Formula & Space group & System & Functional & Single-atom boron binding energy in the host [eV] & V(host + one B atom) − V(host) [Å^3] & Δμ_tot of the cell upon incorporation of a single B atom [Bohr magnetons] \\
\hline
ScTaN2 & P63/mmc & interstitial B & r2SCAN & -6.05 & 13.6 & 0.00 \\
Sc₃RhO & Cmcm, #63 & boron in an interstitial position (Bᵢ) & r2SCAN & 0.08 & 8.3 & 0.00 \\